Simulation summary

Mg3O6W [No. 146] by a switching path (energies and Berry phases in r2SCAN) → ideal switching field 57.7 MV/cm
Ba3SrHf4O12 [I4/mmm] by a symmetry test for polarity (on r2SCAN's structure) → ideal switching field 0 MV/cm